First-principles data

- YLuSc2O6 (space group #146), neutral yttrium vacancy defect, 40 atoms/cell: HSE06 mean radial displacement of the defect's first coordination shell (positive outward) 0.236 Å, max. displacement of host atoms 0.255 Å
- La2RuZn4(100) (space group #129), film thickness 3.5 Å: optPBE-vdW density of states within about 0.2 eV of the Fermi energy 0.788 states/eV per atom
- In2Al6As7Sb (space group P3m1), Ge substituting for Al (site 1 of 6), 1 in 18: r2SCAN+D3(BJ)-ATM calculated occupied-unoccupied gap 0.000 eV
- MoCr(311) (space group #227), film thickness 5.4 Å: r²SCAN average nearest-neighbor distance 2.326 Å, slab thickness d between the centres of the outermost atoms 4.382 Å, shortest nearest-neighbor distance 2.226 Å
- Co2ZnSi(110) (space group #123), film thickness 11.4 Å: PBEsol density of states within about 0.2 eV of the Fermi energy 0.737 states/eV per atom
- Y2IrRh (space group #225), substitutional platinum impurity at the iridium site, 1 in every 8 substituted: SevenNet-l3i5 (machine-learned potential) substitutional energy -0.67 eV
- LuHf2In5 (space group #65): PET-OMAD-S (machine-learned potential) polycrystalline transverse sound velocity 1.832 km/s, elastic Debye temperature θD 217.8 K
- TiBiSe2 (space group #187), neutral antisite titanium on the bismuth sublattice, 36 atoms/cell: LDA (remark: doubtful) net spin magnetisation per cell 1.748 μB
- ErPdCu4 (space group #216), substitutional nickel impurity at the palladium site, 1 in every 4 substituted: r²SCAN (remark: doubtful: it includes the strain energy of another functional's geometry) substitutional energy -3.00 eV
- TiN: MN15-L density of states within about 0.4 eV of the Fermi energy 0.367 states/eV per atom
- Zn4SSeTe2 (space group #160), neutral tellurium vacancy defect (site 2 of 2), 32 atoms/cell: HSE06 calculated max. energy gap near EF 1.210 eV, calculated occupied-unoccupied gap 1.210 eV
- ScAuAg (space group #123): SevenNet-0 (machine-learned potential) (remark: without LO-TO splitting) highest-frequency Γ mode without LO–TO splitting 207 1/cm